Simulation summary

Task: estimate the r2SCAN result for Na$_2$LiVO$_4$ in Pmn2$_1$.
Answer: hole mass (along a) 5.3 m_e, hole mass (along c) 8.3 m_e and hole mass (along b) 9.2 m_e

Q: What does r2SCAN give for Ge$_2$Nb$_2$O$_7$ in P2$_1$?
A: The hole mass (along b) is 2.2 m_e, the hole mass (normal to the bc plane) is 2.9 m_e and the hole mass (along c) is 13 m_e.

Task: estimate the r2SCAN result for LaP$_5$ in P2$_1$/m.
Answer: hole mass (at 8° from a) 0.49 m_e, hole mass (along b) 0.64 m_e and hole mass (at 8° from the normal to the ab plane) 5.2 m_e

Q: What does r2SCAN give for BaCu$_2$F$_8$ in C2?
A: The hole mass (at 2° from c) is 6.2 m_e, the hole mass (along b) is 7.6 m_e and the hole mass (at 2° from the normal to the bc plane) is 16 m_e.

Task: estimate the r2SCAN result for Sr$_3$RuN$_3$ in Cmcm.
Answer: hole mass (along c) 0.59 m_e, hole mass (along b) 2.4 m_e and hole mass (along a) 12 m_e

Task: estimate the r2SCAN result for BaNd$_2$PtO$_5$ in P4/mbm.
Answer: hole mass (in the ab plane) 5.1 m_e and hole mass (along c) 1.2 m_e

Q: What does r²SCAN+U give for LuCrO4 in I4122?
A: The hole mass (in the ab plane) is 15 m_e and the hole mass (along c) is 2.4 m_e.

Task: estimate the r²SCAN+rVV10 result for C$_{14}$H$_{15}$NO in P-1.
Answer: hole mass (at 2° from c) 2.4 m_e and hole mass (at 5° from b) 17 m_e

Task: estimate the r²SCAN+U result for Mg$_6$ZnMnO$_8$ in P4/mmm.
Answer: hole mass (in the ab plane) 1.7 m_e

Task: estimate the r²SCAN+rVV10 result for CdBrF in P2$_1$/m.
Answer: hole mass (along b) 0.43 m_e, hole mass (at 5° from [101]) 4.5 m_e and hole mass (at 6° from [10−1]) 33 m_e

Q: What does r2SCAN give for AgAl$_2$O(BO$_3$)$_2$ in C2?
A: The hole mass (at 4° from the normal to the ab plane) is 2.7 m_e, the hole mass (along b) is 6.2 m_e and the hole mass (at 4° from a) is 6.3 m_e.

Task: estimate the r²SCAN+rVV10 result for β-ZrNBr.
Answer: hole mass (in the ab plane) 1.5 m_e and hole mass (along c) 0.62 m_e